Simulation summary

At the RPBE//rev-vdW-DF2 level, the reaction Ir(C2H4)2(acac)* → Ir(CH3C(O)CC(CH3)O)(C2H4)2* + H* on Ir(211) precovered with 7.7 NH per nm² (1.82 nm² cell, acac: acetylacetonate) (remark: the barrier may be far too high, as the path may not begin at the reactant's lowest pose) shows an energy of the transition state relative to the gas-phase reactant of 3.62 eV.